First-principles data

Ti4NbFe [C2/m]
functional: r2SCAN
DOS(EF): 0.96 per eV per atom

Pd4Cu5 [Immm]
functional: r2SCAN
DOS(EF): 0.37 per eV per atom

SrMg2RuGa [P4/mmm]
functional: r2SCAN
DOS(EF): 0.32 per eV per atom

WIr3Ga2 [P4/mmm]
functional: r2SCAN
DOS(EF): 0.34 per eV per atom

CaScFe2Si2C [Cm]
functional: r2SCAN
DOS(EF): 0.34 per eV per atom

Sr2Au4Ge3Sb [P-4m2]
functional: r2SCAN
DOS(EF): 0.36 per eV per atom

ordered La3IrSe0.5S1.5 [C2/m]
functional: r2SCAN+rVV10
DOS(EF): 0.57 per eV per atom

Ho5Bi3 [Pnma]
functional: r2SCAN+rVV10
DOS(EF): 0.65 per eV per atom

Y3Ir7Ga2 [R-3m]
functional: r2SCAN
DOS(EF): 0.58 per eV per atom

CePuMg2Hg4 [R-3m]
functional: r2SCAN
DOS(EF): 0.67 per eV per atom

Ca2YGa6 [P6/mmm]
functional: r2SCAN
DOS(EF): 0.32 per eV per atom

Hf2Ni3As3 [Pnma]
functional: r2SCAN
DOS(EF): 0.47 per eV per atom

ThPt2Ge2 [P4/nmm]
functional: r2SCAN
DOS(EF): 0.34 per eV per atom

BaAg9Zn3 [C2/m]
functional: r2SCAN
DOS(EF): 0.34 per eV per atom

L21 Mn2TiSi
functional: r2SCAN
DOS(EF): 0.64 per eV per atom

EuNb2V2O11 [R-3m]
functional: r2SCAN
DOS(EF): 0.49 per eV per atom

La2NiPt3Ga4 [P-4m2]
functional: r2SCAN
DOS(EF): 0.69 per eV per atom

FeMo2Te4 [P1]
functional: r2SCAN+rVV10
DOS(EF): 0.15 per eV per atom

Ni9AlAs2 [P4/mmm]
functional: r2SCAN
DOS(EF): 0.46 per eV per atom

BaCoRhAs2 [I-4m2]
functional: r2SCAN
DOS(EF): 0.51 per eV per atom

Ag3Ga [P-6m2]
functional: r2SCAN
DOS(EF): 0.23 per eV per atom

Y2ZrNbN4 [P2/m]
functional: r2SCAN
DOS(EF): 0.33 per eV per atom

YAu6Al [C2/m]
functional: r2SCAN
DOS(EF): 0.29 per eV per atom

Ag3InSn2 [Cmcm]
functional: r2SCAN
DOS(EF): 0.26 per eV per atom

Sc3Cu2Zn7 [R-3m]
functional: r2SCAN
DOS(EF): 0.60 per eV per atom

In2Ga3Sn [C2/c]
functional: r2SCAN
DOS(EF): 0.40 per eV per atom

Ti4SnBi [C2/m]
functional: r2SCAN
DOS(EF): 0.61 per eV per atom

RuRhSi2 [Cm]
functional: r2SCAN
DOS(EF): 0.29 per eV per atom

AgTe [C2/m]
functional: r2SCAN+rVV10
DOS(EF): 0.41 per eV per atom

Sr2IrCuC [P4/mmm]
functional: r2SCAN
DOS(EF): 0.35 per eV per atom

Hf2GaN [R-3m]
functional: r2SCAN
DOS(EF): 0.32 per eV per atom

CaAg2In3 [Immm]
functional: r2SCAN
DOS(EF): 0.40 per eV per atom